Simulation summary

Within r²SCAN molecular dynamics, the recoil ejection of Cl from the surface of HCl-modified H:Si(100)-(2×1) (2.5 added HCl/nm², originally one H per dimer atom) (primary knock-on atom Cl in the topmost position, 1 Cl–Si bond to the slab, directed along the normal toward vacuum, 1.18 nm² cell, 0 K) (remark: not checked against measurements) is found to have an outward E$_{kin}$ of Cl$_2$(SiH) after escape (estimate for 5.333 eV recoil) of 0.28 eV.